niningerite (magnesium sulfide), uniaxial strain ε = +3% along [001] / GW (G0W0 from PBE) / computed lowest direct band-gap energy E_dir: 4.983 eV
vanadium nitride (VN) (P6̄2m) / GGA-PBEsol / room-temperature resistivity: 18.7 μΩ·cm [experimental value: VN (cubic (A1), Fm-3m): resistivity 86 μΩ cm]